Computed values

[DFT-PBEsol] ordered Ba0.8Ca0.2O [I4/m]: hole mass (harmonic mean over directions) = 0.922 m_e, shear modulus (Hill average) = 39.70 GPa, Young's modulus (Hill average) = 101.9 GPa, elastic constant C11 = 135.8 GPa, elastic constant C12 = 54.70 GPa